DFT results

Task: estimate the ωB97X-D3(BJ) result for gaseous GeH3(SiH3)⁻ (doublet, anion of: (silyl)germane) (remark: the ion is at best metastable).
Answer: largest ∠H–Ge–Si 140 degrees

Q: What does HSE give for a Si dangling bond (backed by two Si and one Ge) near the interface of SiO2 on Si0.5Ge0.5(001) strained to Si (0.8 Å into the Si0.5Ge0.5 from interface 2) (remark: one site in one model; shallow levels aren't counted)?
A: The thermodynamically stable charge state for E$_{F}$ at the Si$_{0.5}$Ge$_{0.5}$ valence band maximum is 0.00 e and the stable charge state at the CBM of Si$_{0.5}$Ge$_{0.5}$ is -1 e.